DFT results

Ti5Se4 (I4/m), (101) surface, 6.5 Å film | LDA | near-Fermi-level density of states (DOS, window half-width ≈ 0.2 eV): 1.068 states/eV per atom
(1 0 0) ScGeTe surface (No. 129), 13.4 Å slab | r2SCAN | mean distance to the closest neighbouring atom: 2.804 Å | geometric slab thickness excluding atomic radii: 12.28 Å | separation of the closest pair of atoms: 2.534 Å
strontium tetraborate (No. 31), hydrogen on the oxygen site (H_{O}) (site 3 of 4), 1 out of 28 | HSE06 | lattice constant a: 10.77 Å | unit-cell edge length b: 4.444 Å | unit cell dimension c: 4.220 Å | mean distance between the dopant and its 2 nearest neighbours: 1.597 Å | lattice volume change on a per-atom basis: 0.579 %
Al2GaN2P (No. 156), neutral missing nitrogen atom (v_{N}) (next to 1 Al and 3 Ga), supercell size: 24 atoms, reference: pure elements | PET-OMAD-S (machine-learned potential) | energy of formation: 2.99 eV
(0 1 0) Sn6Mg5Ca surface (No. 12), 21.5 Å slab | r2SCAN | γ_surf: 0.52 J m-2
(1 1 0) IrFe2 surface (No. 12), 7.9 Å slab | HISS | near-Fermi-level density of states (DOS, window half-width ≈ 0.2 eV): 0.158 states/eV per atom | electron spin polarization in an energy window around E_F: 30.16 % | maximum site-projected spin moment: 3.476 μB
(10-10) GaScMg surface (No. 194), 12.3 Å slab | PBEsol | calculated bandgap: 0.00 eV
Sc4CNO2 (I4/mmm), (100) surface, 11.2 Å film | HSE06 (remark: doubtful: it includes the strain energy of another functional's geometry) | γ_surf: 1.13 J m-2
WZnAl2 (I-4m2), (100) surface, 5.5 Å film | HSEsol | workfunction: 4.41 eV
(1 0 0) Zn5Ag2Rh surface (No. 139), 7.8 Å slab | HSE06 | workfunction: 4.29 eV
ordered W0.5Mo0.5S2 (No. 160), aluminum on the molybdenum site (Al_{Mo}) (site 2 of 2), dopant: Al, 16.7% | r2SCAN | calculated HOMO-LUMO gap: 0.000 eV
Y2Co2Ga (P4/mbm), neutral Y vacancy, 30-atom cell, from the pure elements | r2SCAN | energy of formation: 2.96 eV
dicesium uranyl tetrachloride (No. 12) | HSE06 | calculated maximum gap around the Fermi energy: 4.283 eV | calculated HOMO-LUMO gap: 4.283 eV
Fe6CoPd5 (Immm), (001) surface, 5.6 Å film | PBEsol | γ_surf: 2.08 J m-2
CuPt6Co5, thin film exposing the (010) face, ~11 Å thick ({110} of the parent tetragonal lattice) | HISS (remark: doubtful: the cells may be in different spin or electronic states, so their differences needn't come from the stated change) | maximum site-projected spin moment: 2.675 μB
(0 0 1) In6YLa5 surface (No. 71), 8.2 Å slab | HSE06 (remark: doubtful: it includes the strain energy of another functional's geometry) | γ_surf: 0.87 J m-2
PdIrRu (No. 156) | rev-vdW-DF2 | near-Fermi-level density of states (DOS, window half-width ≈ 0.2 eV): 1.081 states/eV per atom
AlCu7 (No. 225), neutral missing copper atom (v_{Cu}) (next to 12 Cu), in the aluminum-rich limit, using a cell of 32 atoms | r2SCAN | energy of formation: 0.91 eV
ZnCd5S2Se4 (No. 8), neutral selenium-on-sulfur antisite defect (Se_{S}) (site 2 of 2), supercell size: 36 atoms, reference: pure elements | HSE06 (remark: doubtful: it includes the strain energy of another functional's geometry) | energy of formation: 0.08 eV
Cu11NiPt4 (No. 69), magnesium on the copper site (Mg_{Cu}) (site 5 of 5), 1 out of 22 | HSE06 | near-Fermi-level density of states (DOS, window half-width ≈ 0.4 eV): 0.333 states/eV per atom
Mg2AuSn (P4/mmm), (110) surface, 9.2 Å film | PET-OMat-S (machine-learned potential) | γ_surf: 0.58 J m-2
(0001) Ni3Co4 surface (No. 176), 9.9 Å slab | HSEsol (remark: doubtful: it includes the strain energy of another functional's geometry) | γ_surf: 1.90 J m-2
(1 1 0) ZnAuPdMg surface (No. 216), 13.3 Å slab | PET-OMat-S (machine-learned potential) | γ_surf: 0.86 J m-2
(0 0 1) ordered InGa0.5Al0.5Se3 surface (No. 15), 5.3 Å slab | LDA | E_vac − E_CBM: 4.24 eV
Sn2HfS2Te2Se2 (No. 8) | HSE03 | calculated bandgap: 0.00 eV
(1 1 0) AgPdSc2 surface (No. 123), 14.1 Å slab | r2SCAN+D3(BJ)-ATM | workfunction: 3.56 eV
MgBaGe (No. 62) | LDA | calculated bandgap: 0.00 eV
(1 1 0) NiMgN surface (No. 123), 8.8 Å slab | r2SCAN | near-Fermi-level density of states (DOS, window half-width ≈ 0.2 eV): 0.380 states/eV per atom | electron spin polarization in an energy window around E_F: -22.51 % | maximum site-projected spin moment: 0.745 μB
WIr3Co2 (C2/m), (110) surface, 5.1 Å film | HSE06 | workfunction: 4.65 eV
SnGe4S2Te3 (R3m), (11-20) surface, 4.1 Å film | LDA (remark: doubtful: it includes the strain energy of another functional's geometry) | γ_surf: 0.39 J m-2
Cu3Nb2O8 (P-1), Ga substituting for Nb, 1 in 4 | PBEsol (remark: not the ground state; doubtful: the moment doesn't fit the electron count, so bands are partly filled on this k-mesh) | near-Fermi-level density of states (DOS, window half-width ≈ 0.4 eV): 0.302 states/eV per atom | electron spin polarization in an energy window around E_F: 8.89 % | total spin magnetic moment of the cell: 3.57 μB | maximum site-projected spin moment: 0.521 μB
ordered Hf0.5Ti0.5GeO4 (No. 3), gallium on the germanium site (Ga_{Ge}) (site 1 of 2), 1 out of 8 | r2SCAN | lattice constant a: 4.554 Å | unit-cell edge length b: 5.471 Å | unit cell dimension c: 4.926 Å | mean distance between the dopant and its 6 nearest neighbours: 1.989 Å | lattice volume change on a per-atom basis: 0.787 %